Calculated properties

## cubic K2Se (potassium selenide) (space group Fm-3m), in the unit cell of K2Te
HSE06@PBE results
calculated E_gap: 2.5 eV

## trigonal B3InN2As2 (space group P3m1)
PET-OMAD-S (machine-learned potential) results
softest optical mode frequency at q = 0 (negative if unstable): -36.71 1/cm

## NaCl-type yttrium bismuthide
MACE-MPA-0 (machine-learned potential) results
modulus of rigidity (Hill average): 30.46 GPa
VRH-averaged elastic modulus E: 76.38 GPa
C11: 121.0 GPa
C12: 17.02 GPa
C44: 20.98 GPa
isotropic Poisson ratio (VRH): 0.254

## cadmium chromium sulfide thiospinel, in the unit cell of MnCr2S4
HSEsol results
net magnetic moment μ: 0.9 μB/atom
expt.: unstrained CdCr2S4 (spinel, Fd-3m): saturation moment per atom 0.843 μB

## monoclinic In2Ag2SeTe3 (space group C2), biaxially strained by +2.4% in the (001) plane, cell otherwise fixed
PBEsol results
mean NN distance: 2.713 Å
shortest Te–neighbor distance in the first coordination shell: 2.776 Å
distance from Te to its farthest first-shell neighbor: 2.840 Å

## rhombohedral Ru3Mo2 (space group R-3m), (10-10) biaxial strain, ε = -1%
PW91 results
calculated E_gap: 0.0 eV

## monoclinic PtFeGe2 (space group P21), (001) biaxial strain, ε = +1.2%
r2SCAN results
max. atomic spin moment ms: 2.386 μ_B

## α-quartz-type carbon dioxide, external pressure of 7.5 GPa
PBEsol results
lattice parameter along the a axis: 3.971 Å
unit-cell edge length c: 4.558 Å
mass per unit volume: 3.523 g/cm3
mean NN distance: 1.385 Å
shortest C–neighbor distance in the first coordination shell: 1.385 Å
distance from C to its farthest first-shell neighbor: 1.392 Å
expt.: CO2 (solid, Pa-3) at ambient pressure: density 1.565 g/cm³ (193 K)